First-principles data

According to HSE06+D3(BJ), Bi_S in SnS₂ (C2/m) (substitution level 1/24) (remark: doubtful: it includes the strain energy of another functional's geometry) has a substitutional energy of 1.74 eV.

At the SevenNet-0 (machine-learned potential) level, F_O (next to 2 Y) in BaY₂O₄ (Cmcm) (substitution level 1/16) shows a substitutional energy of -0.73 eV.

At the r2SCAN meta-GGA level, P_O (next to 3 Sc and 1 Zn) in ScZnGaO₄ (R3m) (substitution level 1/16) shows a substitutional energy of 7.02 eV.

At the GGA-PBEsol level, Ni_Ir in Ti₅TaIr₂ (P4̄m2) (substitution level 1/8) shows a substitutional energy of 1.53 eV.

At the GGA-PBEsol level, Sn_C in Si₄CGe₃ (Pmm2) (substitution level 1/4) shows a substitutional energy of -0.57 eV.

According to GGA-PBEsol, Pt substituting for Bi in Bi4Si3O12 (I-43d) (1 in 8) has a substitutional energy of 4.64 eV.

At the r2SCAN+D3(BJ)-ATM level, Sc substituting for Y in La2Y2Lu2O9 (P-3m1) (1 in 6) shows a substitutional energy of 0.59 eV.

According to r2SCAN meta-GGA, Mg substituting for Zn in ZnO2 (Pa-3) (1 in 16) has a substitutional energy of -2.97 eV.